DFT results

## Sr3BiP in Pnma
r2SCAN+rVV10 results
electrons per atom (filled shells, Bi 6s): 1.8
band centre from the valence band top (filled shells, Bi 6s): -9.45 eV
electrons per atom (filled shells, Bi 6p): 4.9
band centre from the valence band top (filled shells, Bi 6p): -0.84 eV
electrons per atom (filled shells, P 3p): 5.0
band centre from the valence band top (filled shells, P 3p): -1.03 eV

## Sr₃N₂ (strontium nitride) in Ia3̄, No. 206
DFT-r2SCAN results
electrons per atom (filled shells, N 2p): 4.8
band centre from the valence band top (filled shells, N 2p): -0.61 eV

## SnMnTeO₆ in P321, No. 150
r2SCAN+U results
volume: 12.0 Å³/atom

## intermetallic Er₆MnBi₂ in P6̄2m, No. 189
r2SCAN+rVV10 results
elastic constant (C11): 110 GPa
elastic constant (C12): 44.6 GPa
elastic constant (C13): 41.5 GPa
elastic constant (C33): 80.4 GPa
elastic constant (C44): 48.0 GPa